formula & method & remark & result \\
\hline
Ru (0001) on Sr-terminated orthorhombic perovskite-structured SrZrO$_3$ (101) & r²SCAN+rVV10 with HSE06 band edges & - & Schottky barrier Φ$_n$ 2.00 eV \\
P4/nmm BaHCl(001) on Ibam Ba2ZnSb2(010) & r²SCAN+rVV10 with HSE06 band edges & - & valence band offset E$_v$(film) − E$_v$(substrate) -3.22 eV; conduction band offset E$_c$(film) − E$_c$(substrate) 0.60 eV \\
MgO (100) covered by ScRh$_3$ (100) & r²SCAN+rVV10 & - & shortest film–substrate distance 2.32 Å; interface dipole Δ 1.82 eV \\
P63/mmc Re(0001) on R3m GeTe(11-20) & r²SCAN+rVV10 & this method failed a lab check: work of separation & ideal work of separation 2.53 J m⁻² \\
I4/mmm Sr4As2O(001) on R-3c AlF3(01-12) & r²SCAN+rVV10 & - & ideal work of separation 0.65 J m⁻²; shortest film–substrate distance 2.36 Å; interface dipole Δ -0.78 eV \\
amorphous Mg$_{0.7}$Er$_{0.3}$O$_{1.15}$/GaN & dielectric-dependent PBE0 & a learned potential made the glass; 4f levels left out & computed E$_g$ (insulator) 5.670 eV \\
Fe$_3$Ti gate electrode on amorphous Al$_2$O$_3$ & r²SCAN & a learned potential made the glass; this method failed a lab check: effective work function on HfO₂ & metal gate effective work function 4.112 eV \\
Bi$_2$GeO$_5$ (110) covered by Hf$_5$Ge$_3$ (10$\bar{1}$0) & r²SCAN+rVV10 with HSE06 band edges & this method failed a lab check: a barrier's change between two metals on one substrate & Schottky barrier Φ$_p$ 2.90 eV \\